First-principles data

HISS predicts that a Hf vacancy (V_Hf) in hafnium oxide (Pca21, No. 29) (net spin 0 μB at charge -2 and 1 μB at charge -3, in a metastable form at charge -3) (remark: a lower electronic state was found; one charge is never the lowest (negative U); one vibration describes it poorly; from an extrapolated curve; such barriers missed their lab check, and real ones can be far lower) has a classical barrier to electron trapping by the defect in charge state -2, from configuration-coordinate curves of 0.08 eV, a Marcus barrier height for electron trapping at the defect with charge -2 of 0.00 eV and a Marcus barrier height for hole trapping at the defect with charge -3 of 0.17 eV.